Simulation summary

When an As_Si center in beta-Si3N4 (q = -1, As relaxed into a vacancy–As_i-like complex, phonon–electron scattering omitted, n_def = 1 × 10^20 cm^-3, directional avg.) is calculated with PBEsol (partly with r2SCAN force constants) + T-matrix and Boltzmann transport (remark: the same calculation in r2SCAN missed its lab check on dopants that give free carriers; the defect's scattering is probably a little low; may not be converged in the phonon mesh; this method makes the pure crystal's conductivity far too high), the thermal resistivity increment ΔW (300 K) is 8.6 m K/kW.